Calculated properties

Au3Ag8 in C2/m, (100) surface, 4.4 Å film
functional: r2SCAN
vacuum work function: 4.45 eV

CaZrTi2O7 in C2, neutral O vacancy (site 4 of 4), 33-atom cell
functional: HSE06
remark: doubtful: the result may have an error that comes from the set-up or the analysis
avg. 1NN radial relaxation around the defect (+ outward, − inward): -0.022 Å